Simulation summary

compound & symmetry & method & volume [Å³ per atom] \\
\hline
cubic perovskite SrTaO$_{3}$ & - & r2SCAN+SOC & 13 \\
LiBa2CuSb2 & P-6m2 & PBEsol & 29 \\
LiAg4Zn4 & I4/mmm & r²SCAN & 15 \\
Au$_{2}$Se & P-3m1, trigonal & PBEsol & 19 \\